* orthorhombic TcRe3V12 (Cmmm): r2SCAN meta-GGA net magnetic moment 0.00 μB per atom
* monoclinic PaThSe4 (P2/m): r2SCAN+D4 net magnetic moment 0.00 μB per atom
* Hf3Bi2N2 (R-3m): r2SCAN meta-GGA net magnetic moment 0.00 μB per atom
* hexagonal Sn2Mn6B (P-62m): r2SCAN meta-GGA net magnetic moment 2.19 μB per atom
* trigonal Sn12Sr4GeO15 (P3): HSE06 hybrid DFT net magnetic moment 0.00 μB per atom
* triclinic Ti6Zr4Cs8Si6O35Te (P1): r2SCAN meta-GGA net magnetic moment 0.00 μB per atom
* orthorhombic In2BiO3F3 (Pca21): r2SCAN meta-GGA net magnetic moment 0.00 μB per atom
* trigonal Si2PNCl2 (P3): r2SCAN meta-GGA net magnetic moment 0.00 μB per atom
* Cu10Al6TiTe16 (I-43m): r2SCAN+rVV10 net magnetic moment 0.00 μB per atom
* Cu4Si (I4/m): r2SCAN meta-GGA net magnetic moment 0.00 μB per atom
* tetragonal AlAuFe8 (P4/mmm): r2SCAN meta-GGA (remark: the magnetic order is undecided) net magnetic moment 2.12 μB per atom
* monoclinic InRbSe2 (C2/c): r2SCAN meta-GGA net magnetic moment 0.00 μB per atom
* orthorhombic MoZrSc2N4 (Pmmn): r2SCAN meta-GGA net magnetic moment 0.00 μB per atom
* monoclinic Hf4CaN6 (C2): r2SCAN meta-GGA net magnetic moment 0.00 μB per atom
* orthorhombic Ti15TeO32 (Fmm2): r2SCAN meta-GGA net magnetic moment 0.00 μB per atom
* tetragonal Ga4RhRuNa2 (P4/mmm): DFT (PBEsol) net magnetic moment 0.00 μB per atom
* anti-CdI2-type Ag2F: r2SCAN meta-GGA net magnetic moment 0.00 μB per atom
* trigonal WAlBiO6 (P3): r2SCAN meta-GGA net magnetic moment 0.00 μB per atom
* LaCuTeS (P21/c): r2SCAN+rVV10 net magnetic moment 0.00 μB per atom
* trigonal AlZn2CsTe4 (P3221): HSE06+D3 net magnetic moment 0.00 μB per atom
* triclinic Cr2Ni8O11 (P-1): r2SCAN+U net magnetic moment 0.00 μB per atom
* K3Cu(CN)4 (R3c): r2SCAN+rVV10 net magnetic moment 0.00 μB per atom
* tetragonal Cu4Bi2Sb2O4S5 (I4/mmm): r2SCAN+rVV10 net magnetic moment 0.00 μB per atom
* RbPt2In3 (P4/nmm): r2SCAN+rVV10 net magnetic moment 0.00 μB per atom